Cd5STe4 [Cm], Bi substituting for Te (site 1 of 4), 1 in 12
functional: PET-OMat-S+D3(BJ) (machine-learned potential)
substitution energy: 1.78 eV

rock-salt tantalum carbide
functional: PET-OMat-S (machine-learned potential)
bulk modulus: 323 GPa
measured: bulk modulus = 283 GPa (rock salt, single crystal, from measured single-crystal elastic constants)

L12 AuAg3 [Pm-3m], Pt substituting for Au, 1 in 8
functional: PBEsol
density of states within about 0.4 eV of the Fermi level: 0.256 states/eV per atom

Ti2C [Fd-3m]
functional: SevenNet-0 (machine-learned potential)
volume: 13.4 Å³ per atom

Ag, (0001) film, about 12 Å thick
functional: PBEsol
lattice constant a: 2.869 Å
mean distance to the nearest neighbour: 2.857 Å
height between the outermost atoms: 9.315 Å

Hf1 O14 Sn1 Ti2 Y4 [C2/m]
functional: MACE-MPA-0 (machine-learned potential)
volume: 12.6 Å³ per atom

ScZnAlO4 [R3m], Cu substituting for Zn, 1 in 4
functional: PBEsol
net spin moment of the cell: 0.999 μB
largest spin moment on one atom: 0.588 μB

Ge1 Sb2 Se1 Te3 [R3m], Se-site As, under -1.5% of biaxial strain in the (0001) plane (on the ordered crystal's own axes), 1 in 4
functional: rVV10
lattice constant a: 4.225 Å
lattice constant c: 41.78 Å
mean distance from the doped site to its 3 nearest neighbours: 2.826 Å
change in volume per atom: -0.438 %